Simulation summary

CaY4Pd5 [P4/mmm]
functional: r²SCAN
formation energy: -0.86 eV per atom

CaAgAl [Pnma]
functional: r²SCAN
formation energy: -0.34 eV per atom

YVNi2Sn2 [Pmn21]
functional: r²SCAN
formation energy: -0.42 eV per atom

Ba4CeS6 [R-3c]
functional: r2SCAN+rVV10
formation energy: -2.37 eV per atom

Cu4Zn5Si [C2/m]
functional: r²SCAN
formation energy: -0.02 eV per atom

SrIrGa2 [Pmmn]
functional: r²SCAN
formation energy: -0.60 eV per atom

Pd2Au5Zn5 [C2/m]
functional: r²SCAN
formation energy: -0.28 eV per atom

RuAgZn [P4/nmm]
functional: r²SCAN
formation energy: -0.05 eV per atom

LaPdCu2Ga2 [Cmmm]
functional: r²SCAN
formation energy: -0.49 eV per atom

BaAu2ZnGa [I-4m2]
functional: r²SCAN
formation energy: -0.58 eV per atom

K2RaIrO4 [I-4m2]
functional: r²SCAN
formation energy: -1.72 eV per atom

Y3Ru2Ge2 [Pbcm]
functional: r²SCAN
formation energy: -0.75 eV per atom